Q: What does r2SCAN+rVV10 give for CeK2S4Y (P2/m)?
A: The effective electron mass at 5° to the a* axis is 0.76 mₑ, the b-axis electron effective mass is 0.79 mₑ and the me* (5° from [001]) is 0.87 mₑ.

Q: What does hybrid DFT (HSE06) give for ordered Cs0.375Rb0.5K0.125Cl (R-3m)?
A: The calculated electronic band gap Eg with SOC included is 6.21 eV.

Task: estimate the r2SCAN+rVV10 result for I6K2Th (P-31m).
Answer: shortest Th–I bond length 3.08 angstrom and shortest K–I bond length 3.47 angstrom

Q: What does DFT (r2SCAN) give for BMg8Ni4 (Fd-3m)?
A: The volume per atom is 16.1 Å³/atom.

Q: What does DFT (r2SCAN) give for PdPt2Sn3Y3 (P-62m)?
A: The reflectance at 450 nm is 45 %, the reflectance at 550 nm is 51 %, the reflectance at 633 nm is 57 % and the reflectance at 650 nm is 57 %.

Task: estimate the r2SCAN+rVV10 result for Ca2Cl7Cs2In (I4/mmm).
Answer: me* 1.20 mₑ

Task: estimate the DFT (r2SCAN) result for shandite-type Ni3S2Sn2 (R-3m).
Answer: N_3d(EF) of Ni in states/(eV·Ni atom) 0.50, N_5s(EF) of Sn in states/(eV·Sn atom) 0.16, N_5p(EF) of Sn in states/(eV·Sn atom) 0.15 and N_3p(EF) of S in states/(eV·S atom) 0.27

Task: estimate the DFT (r2SCAN) result for Au3In4 (C2/m).
Answer: elastic stiffness constant C44 26.8 GPa, elastic stiffness constant C55 26.5 GPa, elastic stiffness constant C66 10.6 GPa, elastic stiffness constant C15 -4.0 GPa, elastic stiffness constant C25 2.3 GPa and elastic stiffness constant C35 0.1 GPa

Task: estimate the r2SCAN+rVV10 result for Sr3Bi4 (Cmcm).
Answer: N(EF) with SOC 0.35 per eV per atom

Q: What does DFT (r2SCAN) give for Na2PtH4 (I4/mmm)?
A: The electric field gradient (EFG) Vzz at sodium nuclei is -0.27 ×10²¹ V/m², the EFG asymmetry (Na) is 0.00, the unsigned quadrupole coupling constant (QCC) of Na is 0.675 MHz, the Na NQR frequency ν_NQR (highest line) is 0.338 MHz, the electric field gradient (EFG) Vzz at hydrogen nuclei is 1.18 ×10²¹ V/m² and the EFG asymmetry (H) is 0.01.

Task: estimate the DFT (r2SCAN) result for Ni14TaTi (P4/mmm).
Answer: number of electrons in occupied 3d states per Ti atom 2.9, occupied Ti 3d band centre relative to EF -2.83 eV, number of electrons in occupied 5d states per Ta atom 4.2, occupied Ta 5d band centre relative to EF -3.62 eV, number of electrons in occupied 3d states per Ni atom 8.8 and occupied Ni 3d band centre relative to EF -2.25 eV

Q: What does r2SCAN+SOC give for P2Pb3S8 (P2_13)?
A: The spin splitting ΔEVB is 14 meV, the spin splitting ΔCB is 33 meV and the linear spin-splitting coefficient of the conduction band is 0.32 eV Å.

Q: What does r2SCAN+rVV10 give for C5H4BrCl2CuN (C2/c)?
A: The unsigned quadrupole coupling constant (QCC) of Cu is 71.8 MHz, the Cu NQR frequency ν_NQR (highest line) is 35.9 MHz, the electric field gradient (EFG) Vzz at bromine nuclei is 76.0 ×10²¹ V/m², the EFG asymmetry (Br) is 0.12, the unsigned quadrupole coupling constant (QCC) of Br is 567 MHz and the Br NQR frequency ν_NQR (highest line) is 284 MHz.

Q: What does r2SCAN+rVV10 give for Cl3Eu (P2_1/m)?
A: The calculated band-gap energy is 0.09 eV.

Task: estimate the DFT (r2SCAN) result for In3SZr5 (P6_3/mcm).
Answer: mean Bader effective charge QB of Zr 1.21 e, mean Bader effective charge QB of In -1.50 e and mean Bader effective charge QB of S -1.54 e

Q: What does r2SCAN+rVV10 give for GaMn2NaSe4 (Pmn2_1)?
A: The electric field gradient (EFG) Vzz at sodium nuclei is -0.35 ×10²¹ V/m², the EFG asymmetry (Na) is 0.52, the unsigned quadrupole coupling constant (QCC) of Na is 0.886 MHz, the Na NQR frequency ν_NQR (highest line) is 0.462 MHz, the electric field gradient (EFG) Vzz at manganese nuclei is 1.59 ×10²¹ V/m² and the EFG asymmetry (Mn) is 0.50.